Computed values

Calculations on the band of the bend of OH bonded to Si (the 3rd highest in wavenumber of 3 such; one mode per cell) at the reacting site before the step Ge-O-H* + Hf(NMe2)4 → Ge-O-Hf(NMe2)3* + HNMe2 (earlier: GeCl4 binds at O-H and loses Cl as HCl, then H2O replaces the grafted group's Cl with OH, releasing HCl (three times)) on SiO<sub>2</sub>(101) (α-cristobalite, 4.9 single silanols/nm²) (lateral cell size 1.6 nm²) with GGA-PBEsol (remark: such values missed their lab check in r2SCAN+rVV10) yield a band position (harmonic approximation) of 941 cm-1.